r2SCAN meta-GGA gives Sr2Hf2O5Te (I422) (at 4 GPa) a unit-cell edge length a of 5.785 angstrom, a lattice parameter c of 9.639 angstrom, a theoretical density of 7.617 g/cm^3, a nearest-neighbor distance averaged over all atoms of 2.318 angstrom, a distance from tellurium to the closest atom in its first coordination shell of 2.704 angstrom and a longest Te bond length in the first coordination shell of 3.180 angstrom.
PET-OMAD-S (machine-learned potential) predicts that In$_{3}$Sc$_{2}$YN$_{6}$ (C2/m) (+1.6% [010] uniaxial strain) has an E(ε) − E(0) of 2.534 meV/atom and a uniaxial tensile stress (negative in compression) of 3.869 GPa.
DFT (PBE) predicts that Al$_{3}$P$_{2}$As (P3m1) (-3.6% [0001] uniaxial strain) has an average volume per atom of 21.3 Å^3/atom.
SCAN gives KScO$_{2}$ (P6$_{3}$/mmc) (at 1.5 GPa) an average volume per atom of 15.4 Å^3/atom.
DFT (PBEsol) predicts that cubic Si$_{3}$N$_{4}$ has an electron band mass of 0.38 m0. Experiment gives Si3N4 (amorphous) an electron mass of 0.5 m_e (film, approximate value).
MACE-MPA-0 (machine-learned potential) gives breithauptite (NiSb) (P63/mmc) (+1% uniaxial strain along [0001]) a softest optical mode frequency at q = 0 (negative if unstable) of 119.7 cm-1.
PBE+U gives V$_{3}$NiSrO$_{8}$ (R$\bar{3}$m) an average volume per atom of 14.2 Å^3/atom.
GW (G0W0 from PBEsol) gives MgZnSn2O6 (R3) a calculated electronic band gap of 4.07 eV.
DFT (PBEsol) gives ordered Sb$_{0.5}$P$_{1.5}$Al (P3m1) an average volume per atom of 23.3 Å^3/atom.
DFT-LDA predicts that YLaO$_{3}$ (P3m1) has a calculated min. direct gap of 4.291 eV.
PBE+D3(BJ) gives ordered Ga$_{0.5}$Al$_{0.5}$Bi (P$\bar{4}$m2) (at the lattice parameters of GaAlSb$_{2}$) (remark: without LO-TO splitting) a highest phonon wavenumber at q = 0 (without LO–TO splitting) of 323 cm-1.
GFN1-xTB (tight binding) gives AlGa$_{5}$N$_{6}$ (R3) (+1.6% [0001] uniaxial strain) an average volume per atom of 13.0 Å^3/atom.